Simulation summary

Cl in Cmce by DD-PBE0 => calculated direct band gap 6.203 eV
Nb₂Pt₇ in C2/m by PET-OMat-S (machine-learned potential) (remark: without LO-TO splitting) => highest phonon wavenumber at q = 0 (without LO–TO splitting) 286 1/cm
double perovskite Sr₂CrTaO₆, spins antiparallel between neighbouring (001) planes by DFT (r2SCAN) => net spin moment 0.00 Bohr magnetons per atom
Mg₂GaVO₆ in R3, at the lattice parameters of Mg₂InVO₆ by DFT (PBEsol) => electron band mass 1.10 m_0
FeMn in Pm-3m by MACE-MPA-0 (machine-learned potential) => cell volume per atom 11.1 A^3/atom
PbZrO3 in P21/m, -1.2% uniaxial strain along [010] by hybrid DFT (HSE06) => calculated band gap 3.81 eV
InGa₄P₂As₃ in Imm2, under biaxial strain of -1.5% in the (001) plane by DFT (PBEsol) => calculated direct band gap 0.578 eV
Y₂TeO₆ in I4̄2m by DFT-LDA (remark: doubtful) => reciprocal of the direction-averaged inverse hole effective mass 1.717 m_0
Ru4PdGa5 in P4/mmm by DFT (r2SCAN) => C33 316.1 GPa, C44 94.51 GPa, Poisson's ratio (Voigt–Reuss–Hill average) 0.312, vL (polycrystal) 5.599 km/s, transverse wave speed cT in a polycrystalline solid 2.925 km/s, Debye characteristic temperature from elastic data 407.6 K
Hf4WN4 in I4/m by MS2 => calculated band gap 0.00 eV
C₂₀H₂₀S₂ in P1̄, pressure: 0.5 GPa by r2SCAN0 => calculated direct band gap 4.233 eV
Nb₄HgAlC₂ in P6̄m2 by BLYP => calculated band gap 0.00 eV
Pt₃TeS₃Se₂ in P3m1 by optB88-vdW => D(E) averaged from about 0.2 eV below to about 0.2 eV above EF 0.211 states/eV per atom
HfV₃CN₂ in Imm2 by DFT (r2SCAN) => D(E) averaged from about 0.2 eV below to about 0.2 eV above EF 0.599 states/eV per atom
Mn₂Co₂Al₇ in C2/m, under biaxial strain of +2% in the (001) plane by DFT (r2SCAN) => D(E) averaged from about 0.4 eV below to about 0.4 eV above EF 0.391 states/eV per atom, electron spin polarization in an energy window around EF -26.18 %, max. atomic spin moment ms 2.731 μ_B, E_strain 8.812 meV per atom, average of the two in-plane principal stresses (tension taken as positive) 5.004 GPa
La3AgN3 in P4/mmm by vdW-DF-C09 => cell volume per atom 18.2 A^3/atom
TiHfCr in Imma by hybrid DFT (HSE06) => calculated band gap 0.00 eV
U₂PN₂ in P3̄m1 by DFT-LDA => cell volume per atom 15.3 A^3/atom
Cs₂InBiBr₆ in Fm3̄m, under biaxial strain of +1% in the (001) plane by hybrid DFT (HSE06) => ρ_calc 4.131 g/cc, ⟨dNN⟩ 3.158 Å, shortest Bi–X distance (X in the first shell) 2.855 Å, first-shell Bi bond distance (max.) 2.869 Å, lattice strain Δd/d0 of the (001) planes -0.233 %
Ti3Mo in Cmcm by EAM (force field) => B0 130 GPa
Cs₂N₂F in C2/m by DFT (r2SCAN) => D(E) averaged from about 0.2 eV below to about 0.2 eV above EF 0.492 states/eV per atom
YRu2GaC in Cmcm by hybrid DFT (HSE06) => calculated band gap 0.00 eV
PtGe₄S₃Te₂ in I4mm by rSCAN (remark: doubtful: it includes the strain energy of another functional's geometry) => E_f 0.01 eV per atom
ordered Y₂S₀.₅Te₂.₅ in C2/m by optB88-vdW => calculated band gap 0.00 eV
MgHgCdSe₃ in P3m1 by DFT (r2SCAN) => reciprocal of the direction-averaged inverse hole effective mass 0.253 m_0
LaSrO₂Br in I4mm by DFT (r2SCAN) => cell volume per atom 22.7 A^3/atom
K₂NiPbO₄ in P2/m, spin-polarized, FM by HISS => calculated band gap 3.05 eV
Sc₂PdCu in P4/mmm by DFT (r2SCAN) => unit-cell edge length a 3.269 Å, cell parameter along the c axis 6.552 Å, ρ_calc 6.162 g/cc, ⟨dNN⟩ 2.827 Å
CoRhAs2 in Pmn21 by PET-OMat-S (machine-learned potential) => lowest zone-centre optic mode frequency (negative when imaginary) 83.62 1/cm
Rb2LiCdF6 in Fm-3m, +0.5% biaxial strain in the (001) plane by DFT (r2SCAN) => ρ_calc 4.515 g/cc, ⟨dNN⟩ 2.242 Å, shortest Rb–X distance (X in the first shell) 2.969 Å, first-shell Rb bond distance (max.) 2.984 Å, lattice strain Δd/d0 of the (001) planes -0.485 %
CoNi3PtGe in P3m1, on the lattice of CoNi3SiGe by DFT (r2SCAN) => D(E) averaged from about 0.2 eV below to about 0.2 eV above EF 0.780 states/eV per atom, electron spin polarization in an energy window around EF -47.29 %, max. atomic spin moment ms 1.365 μ_B
Y2Hf2Rh3 in R-3m by BEEF-vdW => E_f -0.75 eV per atom